Computed values

compound, space group, expt., theory, result
scheelite-type calcium selenate, -, "CaSeO4 (phase not stated): formation enthalpy -1112.1 kJ/mol (powder, 298 K, solution calorimetry)", optB86b-vdW, formation energy -1.78 eV per atom
LuPaO4, R-3m, -, "r2SCAN, of the electrons alone, at long wavelengths", refractive index 2.230; birefringence 0.054
MgLiPS4, "I-4, #82", -, r2SCAN, hydrostatic piezoelectric coefficient 0.0 pC/N; largest piezoelectric shear coefficient 28.8 pC/N; largest coupling of a shear thickness vibration 4.8 %
YSiH, Pnma, -, r2SCAN, formation energy -0.76 eV per atom